Simulation summary

PBEsol run on gamma-AlTi (P4/mmm), under an applied pressure of 8 GPa finished: relative volume change = -5.737 %
PBEsol run on GaN, under an applied pressure of 3 GPa finished: relative volume change = -1.505 %
PBEsol run on wurtzite ZnS (P63mc), under an applied pressure of 2.5 GPa finished: relative volume change = -2.935 %
PBEsol run on AlB2-type ScB2 (P6/mmm), at 6 GPa finished: relative volume change = -2.815 %
PBEsol run on beta-cristobalite SiO2 (I-42d), under an applied pressure of 8 GPa finished: relative volume change = -23.71 %
PBEsol run on L10 CuAu, under an applied pressure of 12 GPa finished: relative volume change = -5.799 %
PBEsol run on Al2PSb (P3m1), under an applied pressure of 2 GPa finished: relative volume change = -2.834 %
PBEsol run on cristobalite-type BPO4 (I-4), under an applied pressure of 8 GPa finished: relative volume change = -11.60 %